rev-vdW-DF2 run on Al(hfac)Cl adsorbed on Al/Cu-terminated η2-CuAl(001) (axes b < c < a), hfac: hexafluoroacetylacetonate finished: smallest bond length between Al of the adsorbate and Cu of the surface = 2.35 Å, shortest bond between an Al atom of the adsorbate and an Al atom of the surface = 2.88 Å, smallest bond length between O of the adsorbate and Al of the surface = 1.91 Å, smallest bond length between C of the adsorbate and Al of the surface = 2.16 Å, r(Al–Cl) within the adsorbate = 2.11 Å, longest Al-O bond length in the adsorbate = 1.88 Å